Computed values

r2SCAN meta-GGA gives the (101̄0) surface plane of UPdSb (P6₃/mmc) (terminated by PdSb over 2 U) a vacuum work function of 4.37 eV.
r2SCAN meta-GGA predicts that the (100) surface plane of TbPt₂Si (Pnma) (terminated by Tb over Si) has a vacuum work function of 2.86 eV.
r2SCAN meta-GGA gives the (001) surface plane of La₅Sn₃O (I4/mcm) (terminated by LaSn₂ over 2 La) a vacuum work function of 3.44 eV.
r2SCAN meta-GGA predicts that the (110) surface of NiPd4Al (Cmmm) (ending in half a plane of Pd over Pd and Al) has a vacuum work function of 4.57 eV.
r2SCAN meta-GGA gives the (111) surface plane of cubic Laves phase PuPt₂ (terminated by a half layer of Pt over Pu) a vacuum work function of 3.29 eV.
r2SCAN meta-GGA gives the (010) surface of La4PdAu3 (Pmm2) (ending in La2PdAu over La2Au2) a vacuum work function of 2.96 eV.
r2SCAN meta-GGA gives the (100) surface plane of Mn₂Fe₂₁B₆ (Fm3̄m) (terminated by a half layer of Mn over B) a vacuum work function of 4.19 eV.
r2SCAN meta-GGA gives the (100) surface plane of Heusler ScNi₂Sn (terminated by ScSn over 2 Ni) a vacuum work function of 3.66 eV.
r2SCAN meta-GGA predicts that the (10-10) surface of Mn3Ru3ZnP4 (P-6m2) (ending in Mn over 2 P) has a vacuum work function of 4.27 eV.
r2SCAN meta-GGA gives the (110) surface plane of Cr₃Ge (Pm3̄n) (terminated by Ge over Cr) a vacuum work function of 4.88 eV.
r2SCAN meta-GGA predicts that the (10-11) surface of MoN (P63/mmc) (ending in Mo over Mo and N) has a vacuum work function of 4.37 eV. Experimentally, MoN (phase not stated) has a work function of 5.33 eV (capacitor top electrode material).
r2SCAN meta-GGA predicts that the (100) surface plane of Sr₄Ti₄O₁₁ (Amm2) (terminated by 2 O over 2 Sr) has a vacuum work function of 0.98 eV.
r2SCAN meta-GGA predicts that the (100) surface of La2Mg4PtAg (Amm2) (ending in half a plane of Mg over Mg and LaPt) has a vacuum work function of 3.33 eV.
r2SCAN meta-GGA predicts that the (001) surface plane of SmPt₂Si₂ (P4/nmm) (terminated by Sm over Pt) has a vacuum work function of 2.74 eV.
r2SCAN meta-GGA predicts that the (101) surface plane of TaCo₄Ga₃ (I4/mmm) (terminated by a half layer of Ga over Co, Ga, Co and Ta) has a vacuum work function of 4.74 eV.
r2SCAN meta-GGA predicts that the (110) surface plane of Sc₆Al₂N (Fm3̄m) (terminated by Sc₂Al₂N over 4 Sc) has a vacuum work function of 3.37 eV.